Within DFT-HSE06, PbSi5C2 (Amm2) (remark: without LO-TO splitting) is found to have a highest Γ-point phonon frequency of 767 1/cm. SrGaAlSe4 (P4/nbm, no. 125) was studied in DFT-HSE06, where its electron effective mass m* equals 0.32 m_e. Within MACE-MPA-0 (machine-learned potential), Mn2CoSn (F-43m, no. 216) (-1% biaxial strain in the (111) plane) is found to have a lowest q = 0 optical phonon frequency ν_opt (minus sign if imaginary) of 150.3 1/cm. CaRu2GeAs (I4mm, no. 107) (on the lattice of SrRu2GeAs) was studied in DFT-PBEsol, where its bulk resistivity at room temperature equals 29.2 μΩ cm. Within DFT-HSE06, AuGa (I41/amd) is found to have an electronic density of states near the Fermi level (within about 0.2 eV) of 0.372 states/eV per atom and a Fermi-surface average of vF of 9.172 10⁵ m/s. Within DFT-PBEsol, CuAsS (P-3m1, no. 164) (-1.6% biaxial strain in the (10-10) plane) is found to have an electronic density of states near the Fermi level (within about 0.2 eV) of 0.258 states/eV per atom, an energy difference ΔE with respect to the unstrained lattice of 3.005 meV per atom and an average in-plane normal stress (+ tensile, − compressive) of -1.841 GPa. ZrPd2In (P63/mmc, no. 194) was studied in PET-OMAD-S (machine-learned potential) (remark: without LO-TO splitting), where its highest Γ-point phonon frequency equals 203 1/cm. PtCoO2 (R-3m, no. 166) (-1.5% biaxial strain in the (10-10) plane) was studied in DFT-HSE06, where its cell volume per atom equals 10.0 Å³/atom.